Simulation summary

Formula	Space group	System	Method	Remark	Highest optical phonon frequency at Γ [cm^-1]
ordered Zn0.8Hg0.2Te	R3m	-	Stillinger-Weber (force field)	without LO-TO splitting	275
WTi2Pt intermetallic	P4/mmm	-	PET-OMAD-S (machine-learned potential)	without LO-TO splitting	266
Al4CO4	Cmc21	under uniaxial strain of +2.25% in the [001] direction, other dimensions fixed	HSE06	without LO-TO splitting	901
ZnPd2Cu intermetallic	Fm-3m	-1.6% equibiaxial strain in (110)	CHGNet 0.3.0 (machine-learned potential)	without LO-TO splitting	169
LaYBi2 intermetallic	R-3m	-	MACE-MPA-0 (machine-learned potential)	without LO-TO splitting	154
Pb3S2Te	P-3m1	-	GGA-PBEsol	without LO-TO splitting	219
osmium germanide OsGe	P213	-	HISS	without LO-TO splitting	327
BiGa3S2Te4	R3m	-	r2SCAN+D3(BJ)	without LO-TO splitting	260
LaAuGa6	P4/mmm	-2% biaxial strain in the (100) plane	HSE06	without LO-TO splitting	268
magnesium cadmium zinc sulfide MgCd2Zn3S6	Pmm2	-	GGA-PBEsol	without LO-TO splitting	393
Rh3Sn	I4/mmm	-2% biaxial strain in the (100) plane	r²SCAN	without LO-TO splitting	233
Cd2Hg2SeS2Te	Pm	uniaxial strain ∥ [010]: +2%	GGA-PBEsol	without LO-TO splitting	260